hcp La, pressurized to 8 GPa
functional: DFT (r2SCAN)
relative change in volume ΔV/V_0: -23.34 %